PBE+D3(BJ) predicts that the tantalum molybdenum sulfide TaMoS4 in P-6m2 ((0001) biaxial strain, ε = +2.4%) has a cell volume per atom of 18.8 Å³/atom. DFT-PBEsol gives InBAsSb in Pmm2 a cell volume per atom of 22.4 Å³/atom. PBE+D3(BJ) gives ZnSnO2 in P4mm a cell volume per atom of 16.8 Å³/atom. DFT-r2SCAN predicts that MgCd2ZnTe4 in Pmmm (at 3 GPa) has a cell volume per atom of 25.4 Å³/atom. DFT-PBEsol predicts that intermetallic Zr3Ta2 in P3m1 has a cell volume per atom of 20.3 Å³/atom. DFT-r2SCAN gives YGa4AlN6 in Cm a cell volume per atom of 12.1 Å³/atom. DFT-PBE predicts that intermetallic TaNbW2 in C2/m (ordered C2/m structure with 67% unlike-atom pairs) has a cell volume per atom of 17.0 Å³/atom. Stillinger-Weber (force field) predicts that Hg4Zn4S7Se in P3m1 (uniaxially strained by -3% along [0001]) has a cell volume per atom of 22.6 Å³/atom.